K2Cr2O7 (space group P-1) by r2SCAN => r2SCAN gap without SOC 3.04 eV
EuAmZrTiO6 (space group F-43m) by r2SCAN+U => intensity reflection coefficient at 450 nm 19 %, intensity reflection coefficient at 550 nm 16 %, intensity reflection coefficient at 633 nm 12 %, intensity reflection coefficient at 650 nm 12 %
Co3Ni3Pt (space group P63/m) by r2SCAN => magnetic polarization J 1.23 T, spin polarization at the Fermi level -68 %
Sc2WRh5B2 (space group P4/mbm) by r2SCAN => formation energy per atom -0.67 eV atom⁻¹
Sr3Fe2RuO9 (space group P4/mmm) by r2SCAN+U => shear modulus G 93.6 GPa, Young's modulus E 235 GPa, Poisson's ratio ν 0.26, density ρ 5.74 g cm⁻³, K 160 GPa, universal anisotropy 0.11
RuIBr2 (space group Amm2) by r2SCAN+rVV10 => V/N 29.1 Å³ per atom
Y5ScMg4 (space group P4/mmm) by r2SCAN => plasma frequency ωp 1.87 eV, Fermi velocity vF (rms) 2.03 ×10⁵ m/s, product of electrical resistivity ρ and carrier mean free path λ 32.4 ×10⁻¹⁶ Ω m², minimum unscreened plasma frequency 0.96 eV, maximum plasma frequency 2.18 eV, ρλ product along the best axis 23.8 ×10⁻¹⁶ Ω m²
ZrRhIrZn (space group F-43m) by r2SCAN => average Bader charge of Zr 1.77 e, average Bader charge of Rh -0.78 e, average Bader charge of Ir -1.35 e, average Bader charge of Zn 0.36 e
La2InSn8 (space group P4/mmm) by r2SCAN => shear modulus G 17.1 GPa, Young's modulus E 45.9 GPa, Poisson's ratio ν 0.34, density ρ 7.01 g cm⁻³, K 48.5 GPa, universal anisotropy 1.1
Rb2Pd3Se4 (space group Fddd) by r2SCAN+rVV10 => ΔE(VB1–VB2) 0.00 eV
K3MnCr2S6 (space group C2/m) by r2SCAN => magnetic moment 0.83 Bohr magnetons per atom
Mg2Ni2In (space group C2/c) by r2SCAN => ε′(633 nm) -6.0, ε2 at 633 nm 20
Pr6Si4S17 (space group P-1) by r2SCAN => ΔE(VB1–VB2) 0.00 eV
RbNa2B6O10Br (space group Pnma) by HSE06 => theoretical electronic band gap 6.39 eV
thortveitite-type cadmium pyrovanadate by HSE06 => theoretical electronic band gap 3.95 eV
Ti5FeIr4 (space group P4/mmm) by r2SCAN => ε′(633 nm) 12, ε2 at 633 nm 26